First-principles data

orthorhombic YCoO3, (100) surface, no spin by DFT (r2SCAN) → surface energy 1.78 J m-2
NiV2O6 (space group No. 2) by r2SCAN+U → Wulff shape elongation 1.076, flatness of the minimum-surface-energy crystal shape 1.51, area fraction of the dominant facet family in the Wulff shape 31 %, area-weighted mean surface energy from the Wulff construction 0.65 J m-2, E_form (5 nm NP) -2.047 eV/atom
SrCaMgP2 (space group Cmc21), interstitial Li by a hydrogen-like model (on r2SCAN+rVV10's band mass) (remark: a hydrogen-like estimate) → donor transition level below the conduction band minimum 0.02 eV, deepest defect transition level, from the nearer of the VBM and CBM 0.02 eV
Cu2MgSiS4 (space group Pmn21), interstitial C by r2SCAN, against HSE06's band edges → donor transition level below the conduction band minimum 2.64 eV, acceptor charge transition level referenced to the VBM 1.80 eV, deepest defect transition level, from the nearer of the VBM and CBM 1.26 eV
Cs24Pr7TiO24 (space group No. 8) by r2SCAN0 (remark: 4f moments left out; the magnetic order is undecided) → magnetization M 0.02 Bohr magnetons per atom
TiRh2Be (space group No. 225), (211) surface by DFT (r2SCAN) → surface energy 2.79 J m-2
Mn2RuSi (space group I-4m2) by DFT (r2SCAN) → volume per atom 12.9 Å^3/atom
12R-Cs2NaAlF6, (02-27) surface by DFT (r2SCAN) → surface energy 0.43 J m-2
Al2SiO5 (space group No. 63) by DFT (r2SCAN) → shear modulus of elasticity 129 GPa, Young modulus 327 GPa [expt.: Al2SiO5 (sillimanite, Pnma): shear modulus 92.9 GPa, Young's modulus 235.9 GPa]
PdSe (space group No. 84), (111) surface by r2SCAN+rVV10 → vacuum work function 5.04 eV
MnIr8 (space group No. 139), neutral vacancy on the manganese sublattice (V(Mn)) by DFT (r2SCAN) → ΔM_tot per vacancy -2.54 μ_B
B3 ZnO by hybrid DFT (HSE06) → theoretical minimum direct band gap 2.38 eV, density 5.66 g cm⁻³, decomposition energy (negative if stable) 11 meV per atom [expt.: band gap 3.27 eV (zinc blende); ZnO (P63mc): density 5.66 g/cm³ (300 K)]
Nb2Ni3Ga (space group No. 194), (20-23) surface by DFT (r2SCAN) → surface energy 2.42 J m-2
orthorhombic MoO3 by r2SCAN, of the electrons alone, at long wavelengths → linear birefringence 0.370, optical index n 2.227 [expt.: refractive index 2.3]
GaP by r2SCAN+rVV10 → m*_DOS,e 1.32 mₑ, DOS effective mass md* for holes 1.38 mₑ, smallest vertical gap to the next band up among states near the conduction band edge 0.21 eV, m*e along the lightest axis 0.34 mₑ, m*e along the heaviest axis 0.34 mₑ, magnitude of the exchange splitting of the conduction band edge 0.00 eV [expt.: electron mass 0.254 m_e]
LuCuSn (space group P63mc) by DFT (r2SCAN) → K0 89 GPa
CsNb6Te8 (space group No. 147) by r2SCAN+rVV10 → shear modulus of elasticity 44 GPa, Young modulus 110 GPa
Ti2Ta4Al7 (space group No. 166) by DFT (r2SCAN) → spin polarization P of the electric current (P < 0 for minority spin) 23 %, ωp,min over all directions 2.70 eV, ħω_p (largest principal component) 3.06 eV, resistivity × mean free path (ρλ) 18.0 10⁻¹⁶ Ω m², resistivity × electron MFP, best axis 17.0 10⁻¹⁶ Ω m², (ρλ)_max (worst axis) 20.2 10⁻¹⁶ Ω m²
Li3Ni2In3 (space group No. 160) by DFT (r2SCAN) → shear modulus of elasticity 37 GPa, Young modulus 95 GPa
MgBeTe2 (space group No. 122) by PBE0 → enthalpy of formation -0.74 eV/atom
K2CuCl5 (space group Pnma) by r2SCAN+rVV10 → shear modulus of elasticity 11 GPa, Young modulus 29 GPa
Rh2Pt3 (space group No. 139), (105) surface by RPBE → RPBE-calculated hydrogen adsorption energy ΔE_H* -0.42 eV, RPBE-calculated sulfur adsorption energy ΔE_S* -1.951 eV, ΔE_H* − ΔE_S* (RPBE) 1.53 eV
HfZr2Ni4Sb4 (space group No. 121), (110) surface, slab: large by the study of adsorption in BEEF-vdW (on RPBE's structures) → BEEF-vdW ensemble uncertainty in the C adsorption energy 0.25 eV
PbMg40Zn7N32 (space group No. 44), (010) surface by DFT (r2SCAN) → surface energy 0.99 J m-2